DFT results

## Y2BiO2 (space group I4/mmm), +3.6% uniaxial strain along [100]
LDA results
computed band gap: 0.0 eV
experimental value: unstrained Y2BiO2 (I4/mmm): band gap = 0 eV (a metal, no gap)